DFT results

SrGa2AlGe (Imm2) by r2SCAN => plasma energy ħω_p 4.98 eV, rms electron group velocity at EF 8.09 ×10⁵ m/s, ρλ 17.6 ×10⁻¹⁶ Ω m², smallest intraband plasma frequency 2.91 eV, maximum plasma frequency 6.39 eV, ρλ along the most favorable axis 11.5 ×10⁻¹⁶ Ω m²
AuC4Sc6 (Cmcm, no. 63) by r2SCAN => plasma energy ħω_p 2.09 eV, rms electron group velocity at EF 2.99 ×10⁵ m/s, ρλ 41.4 ×10⁻¹⁶ Ω m², smallest intraband plasma frequency 0.93 eV, maximum plasma frequency 3.30 eV, ρλ along the most favorable axis 18.9 ×10⁻¹⁶ Ω m²
Cu6GaZn2 (C2/m, no. 12) by r2SCAN => plasma energy ħω_p 8.40 eV, rms electron group velocity at EF 11.1 ×10⁵ m/s, ρλ 7.91 ×10⁻¹⁶ Ω m², smallest intraband plasma frequency 8.00 eV, maximum plasma frequency 8.92 eV, ρλ along the most favorable axis 7.16 ×10⁻¹⁶ Ω m²
Ca2Mg12Al7 (P-3) by r2SCAN => plasma energy ħω_p 4.93 eV, rms electron group velocity at EF 7.41 ×10⁵ m/s, ρλ 16.6 ×10⁻¹⁶ Ω m², smallest intraband plasma frequency 4.34 eV, maximum plasma frequency 5.93 eV, ρλ along the most favorable axis 12.1 ×10⁻¹⁶ Ω m²
TiAuZnAl (Pmmm) by r2SCAN => plasma energy ħω_p 4.03 eV, rms electron group velocity at EF 4.49 ×10⁵ m/s, ρλ 14.8 ×10⁻¹⁶ Ω m², smallest intraband plasma frequency 3.11 eV, maximum plasma frequency 4.55 eV, ρλ along the most favorable axis 11.4 ×10⁻¹⁶ Ω m²
Al2CaGe2Li2 (R-3m, no. 166) by r2SCAN => plasma energy ħω_p 2.21 eV, rms electron group velocity at EF 5.25 ×10⁵ m/s, ρλ 56.8 ×10⁻¹⁶ Ω m², smallest intraband plasma frequency 1.86 eV, maximum plasma frequency 2.37 eV, ρλ along the most favorable axis 47.0 ×10⁻¹⁶ Ω m²
Mg2Zn (I4/mcm) by r2SCAN => plasma energy ħω_p 7.32 eV, rms electron group velocity at EF 10.3 ×10⁵ m/s, ρλ 10.0 ×10⁻¹⁶ Ω m², smallest intraband plasma frequency 7.06 eV, maximum plasma frequency 7.46 eV, ρλ along the most favorable axis 9.60 ×10⁻¹⁶ Ω m²
Ca2GeNi4Sn3 (P-4m2, no. 115) by r2SCAN => plasma energy ħω_p 4.71 eV, rms electron group velocity at EF 5.62 ×10⁵ m/s, ρλ 12.8 ×10⁻¹⁶ Ω m², smallest intraband plasma frequency 3.38 eV, maximum plasma frequency 5.25 eV, ρλ along the most favorable axis 9.96 ×10⁻¹⁶ Ω m²
GeIn4Y3 (I4/mcm, no. 140) by r2SCAN => plasma energy ħω_p 2.67 eV, rms electron group velocity at EF 3.78 ×10⁵ m/s, ρλ 30.0 ×10⁻¹⁶ Ω m², smallest intraband plasma frequency 2.54 eV, maximum plasma frequency 2.73 eV, ρλ along the most favorable axis 28.3 ×10⁻¹⁶ Ω m²
ScCu2Zn2Ga2 (C2/m) by r2SCAN => plasma energy ħω_p 5.12 eV, rms electron group velocity at EF 7.30 ×10⁵ m/s, ρλ 14.4 ×10⁻¹⁶ Ω m², smallest intraband plasma frequency 4.58 eV, maximum plasma frequency 5.45 eV, ρλ along the most favorable axis 12.7 ×10⁻¹⁶ Ω m²
N6Sr3Th2U (C2/m, no. 12) by r2SCAN => plasma energy ħω_p 2.00 eV, rms electron group velocity at EF 3.17 ×10⁵ m/s, ρλ 40.6 ×10⁻¹⁶ Ω m², smallest intraband plasma frequency 1.69 eV, maximum plasma frequency 2.40 eV, ρλ along the most favorable axis 31.8 ×10⁻¹⁶ Ω m²
Pd3Ag2Au3 (Immm) by r2SCAN => plasma energy ħω_p 5.23 eV, rms electron group velocity at EF 8.87 ×10⁵ m/s, ρλ 16.7 ×10⁻¹⁶ Ω m², smallest intraband plasma frequency 4.87 eV, maximum plasma frequency 5.85 eV, ρλ along the most favorable axis 13.5 ×10⁻¹⁶ Ω m²
TiWRe (Cmcm) by r2SCAN => plasma energy ħω_p 5.54 eV, rms electron group velocity at EF 6.78 ×10⁵ m/s, ρλ 11.2 ×10⁻¹⁶ Ω m², smallest intraband plasma frequency 4.18 eV, maximum plasma frequency 6.46 eV, ρλ along the most favorable axis 8.37 ×10⁻¹⁶ Ω m²
InNiPdTi (F-43m, no. 216) by r2SCAN => plasma energy ħω_p 3.93 eV, rms electron group velocity at EF 3.23 ×10⁵ m/s, ρλ 10.9 ×10⁻¹⁶ Ω m²
r-Al2Ti by r2SCAN => plasma energy ħω_p 3.37 eV, rms electron group velocity at EF 4.65 ×10⁵ m/s, ρλ 21.2 ×10⁻¹⁶ Ω m², smallest intraband plasma frequency 2.70 eV, maximum plasma frequency 3.66 eV, ρλ along the most favorable axis 17.6 ×10⁻¹⁶ Ω m²
Ba5Bi2P (C2/c, no. 15) by r²SCAN+rVV10 => plasma energy ħω_p 0.38 eV, rms electron group velocity at EF 1.94 ×10⁵ m/s, ρλ 971 ×10⁻¹⁶ Ω m², smallest intraband plasma frequency 0.30 eV, maximum plasma frequency 0.43 eV, ρλ along the most favorable axis 811 ×10⁻¹⁶ Ω m²